Calculated properties

compound, symmetry, case, expt., functional, remark, result
Mn3Fe3O8, R-3m, -, -, PBE, not the ground state, computed energy band gap 0.00 eV
HfRuP, P-62m, -2% (11-20) biaxial strain, -, PET-MAD-S 1.6 (machine-learned potential), -, volume per atom 14.6 A^3/atom
ZrCoGe, Pnma, -, -, PBE, -, volume per atom 15.6 A^3/atom
NaSb, F-43m, -, -, PBEsol, -, density of states N(E) averaged over approximately EF ± 0.2 eV 1.846 states/eV per atom; average band velocity magnitude at EF 3.194 10⁵ m/s; total energy with respect to the P21/c structure 1017 meV per atom
LaTaO4, Cmmm, -, -, r2SCAN0, -, computed energy band gap 4.91 eV
Cr2MoO9, P4/mmm, 10 GPa, -, PBEsol, -, volume per atom 11.7 A^3/atom
CdSiN2, P-6m2, -, -, PET-OMAD-S (machine-learned potential), doubtful: it includes the strain energy of another functional's geometry, heat of formation 0.92 eV per atom
Ga4AlAs5, Cm, "+2% uniaxial deformation along [010], cell otherwise fixed", "Al0.2Ga0.8As (alloy, F-43m): band gap = 1.76 eV (film, low temperature, -400 mV bias, photocurrent onset)", PBE0@PBE, -, computed lowest direct band-gap energy E_dir 1.433 eV
Al2NP, P-4m2, Pm order with 67% unlike pairs, -, PBE0, doubtful: it includes the strain energy of another functional's geometry, energy difference ΔE with respect to the R3m ordered configuration -65.51 meV per atom
Zn3SiS, P3m1, -, -, LDA, doubtful: it includes the strain energy of another functional's geometry, heat of formation -0.08 eV per atom
HfWN2, Cm, -, -, PET-OMAD-S (machine-learned potential), -, bulk modulus B0 289 GPa
InGaSeTe, R3m, -, -, LDA, doubtful: it includes the strain energy of another functional's geometry, heat of formation -0.33 eV per atom
Cd2PI, P3m1, "+3% uniaxial strain along [11-20], other dimensions held", -, PBEsol, without LO-TO splitting, top zone-centre optical mode 299 cm⁻¹
Ga7AlP8, P-4m2, -2.4% (001) biaxial strain, -, GFN1-xTB (tight binding), -, total energy per atom referenced to zero strain 8.977 meV per atom; mean in-plane stress σ∥ (positive = tensile) -2.773 GPa
Pd2GeSi, Pmn21, -, -, PBEsol, -, heat of formation -0.56 eV per atom
Al6PAs5, Pm, -, -, PBEsol, -, volume per atom 22.5 A^3/atom
KLaSn2O6, P4/mmm, -, -, LAK, doubtful: it includes the strain energy of another functional's geometry, heat of formation -2.47 eV per atom
Mg3Cd, Pm-3m, -, -, SCAN, -, density of states N(E) averaged over approximately EF ± 0.2 eV 0.384 states/eV per atom; average band velocity magnitude at EF 10.52 10⁵ m/s
SrAl4, I4/mmm, -1.5% biaxial strain in the (110) plane, -, PW91, -, computed energy band gap 0.00 eV
Ge3SiO8, P2/m, -0.8% uniaxial strain along [001], -, HSE06@PBE, -, computed lowest direct band-gap energy E_dir 3.702 eV
CdZnSn2O6, R3, -0.75% (10-10) biaxial strain, -, LDA, -, electron effective mass m* 0.19 m_e
K2NaCl3, P-3m1, +1.2% (0001) biaxial strain, -, r2SCAN+D3(BJ), -, computed lowest direct band-gap energy E_dir 5.822 eV
LaRu3Si2, P6/mmm, 8 GPa, -, PBEsol, -, density of states N(E) averaged over approximately EF ± 0.2 eV 0.892 states/eV per atom
ferroelectric LiTaO3, R3c, +2.4% (0001) biaxial strain, -, PBEsol, -, lattice strain Δd/d0 of the (0001) planes -1.358 %